Computed values

| crystal | space group | system | theory | result |
|---|---|---|---|---|
| monoclinic Ge1 Pb1 Se8 Sn2 | P2/m | [100]–[010] shear strain: +3% | HSE03 | density of states within about 0.4 eV of the Fermi energy 0.432 states/eV per atom |
| orthorhombic scandium titanium boride (ScTiB₄) | Immm | - | r2SCAN | density ρ 4.075 g/cc; mean nearest-neighbour (NN) spacing 1.999 Å; length of lattice vector a 3.078 Å; cell parameter along the b axis 5.337 Å; c 6.751 Å; average Ti-site bond length (12 nearest neighbors) 2.450 Å |